First-principles data

At the r²SCAN+U level, inverse spinel cobalt gallate (Imma, orthorhombic) shows a distance between the nearest gallium and oxygen atoms of 1.86 Å and a distance between the nearest cobalt and oxygen atoms of 2.06 Å.
According to r²SCAN+rVV10, Ba₃Ca₃As₂P₄ (P6̄2m, hexagonal) has a shortest P–P distance of 2.24 Å, a shortest As–As distance of 2.60 Å, a distance between the nearest calcium and phosphorus atoms of 2.97 Å and a distance between the nearest barium and arsenic atoms of 3.24 Å.
At the r²SCAN level, AgCuP₂S₆ (C2/c, monoclinic) shows a distance between the nearest phosphorus and sulfur atoms of 1.98 Å, a distance between the nearest copper and sulfur atoms of 2.25 Å and a distance between the nearest silver and sulfur atoms of 2.48 Å.
According to r²SCAN+U, the potassium ytterbium iron oxide KYbFeO₃ (Cmcm, orthorhombic) has a distance between the nearest iron and oxygen atoms of 1.89 Å, a distance between the nearest ytterbium and oxygen atoms of 2.25 Å and a distance between the nearest potassium and oxygen atoms of 2.82 Å.
According to r²SCAN, intermetallic Ta₃NbAu (P1̄, triclinic) has a shortest Ta–Ta distance of 2.76 Å, a distance between the nearest tantalum and niobium atoms of 2.80 Å and a distance between the nearest tantalum and gold atoms of 2.82 Å.
According to r²SCAN+rVV10, the silver indium chloride Ag₆InCl₁₂ (R3̄, rhombohedral) has a distance between the nearest silver and chlorine atoms of 2.50 Å and a distance between the nearest indium and chlorine atoms of 2.52 Å.
According to r²SCAN+rVV10, Sr2B2S5 (P1) has a distance between the nearest boron and sulfur atoms of 1.79 Å and a distance between the nearest strontium and sulfur atoms of 2.95 Å.
According to r²SCAN+U, KUGeO₅ (C2/c, monoclinic) has a distance between the nearest germanium and oxygen atoms of 1.76 Å, a distance between the nearest uranium and oxygen atoms of 2.09 Å and a distance between the nearest potassium and oxygen atoms of 2.59 Å.
According to r²SCAN, TlIn₂IO₈ (Cmmm, orthorhombic) has a distance between the nearest iodine and oxygen atoms of 1.88 Å, a distance between the nearest thallium and oxygen atoms of 2.05 Å and a distance between the nearest indium and oxygen atoms of 2.13 Å.
According to r²SCAN+U, the sodium strontium uranium oxide Na₃Sr₂UO₆ (C2/m, monoclinic) has a distance between the nearest uranium and oxygen atoms of 2.17 Å, a distance between the nearest sodium and oxygen atoms of 2.43 Å and a distance between the nearest strontium and oxygen atoms of 2.50 Å.
At the r²SCAN level, intermetallic La₂Cu₃Au₂ (C2/m, monoclinic) shows a shortest Cu–Cu distance of 2.37 Å, a distance between the nearest copper and gold atoms of 2.65 Å and a distance between the nearest lanthanum and gold atoms of 3.09 Å.
At the r²SCAN level, LiCuZrS3 (P21/m) shows a distance between the nearest copper and sulfur atoms of 2.26 Å, a distance between the nearest lithium and sulfur atoms of 2.47 Å and a distance between the nearest zirconium and sulfur atoms of 2.56 Å.
At the r²SCAN level, intermetallic Ti₅Al₂Sn (I4/mcm, tetragonal) shows a distance between the nearest titanium and aluminum atoms of 2.70 Å and a distance between the nearest titanium and tin atoms of 2.85 Å.
According to r²SCAN, LaSc2Se4 (Cmcm) has a distance between the nearest scandium and selenium atoms of 2.68 Å and a distance between the nearest lanthanum and selenium atoms of 2.99 Å.
At the r²SCAN level, the barium zinc fluoride Ba₂ZnF₆ (P2₁/c, monoclinic) shows a distance between the nearest zinc and fluorine atoms of 2.00 Å and a distance between the nearest barium and fluorine atoms of 2.63 Å.
At the r²SCAN level, CaTh(PO4)2 (P-1) shows a distance between the nearest phosphorus and oxygen atoms of 1.53 Å, a distance between the nearest calcium and oxygen atoms of 2.40 Å and a distance between the nearest thorium and oxygen atoms of 2.41 Å.